Calculated properties

## Sr₂CaP₄ (Cc), Caᵢ[0], 28-atom cell
r2SCAN meta-GGA results
displacement d_max of the most displaced host atom: 0.923 angstrom

## Li₂BrI (I4̄2d), (110) surface, 8.6 Å film
r2SCAN meta-GGA results
ionisation energy: 6.98 eV

## SrAg₃Ga (I4mm)
BEEF-vdW results
average DOS within approximately ±0.4 eV of the Fermi level: 0.447 states/eV per atom

## BaHfAs₂ (P6₃/mmc), Hfᵢ[0], 32-atom cell, from the pure elements
BEEF-vdW results
remark: doubtful: it includes the strain energy of another functional's geometry
E_form: 2.11 eV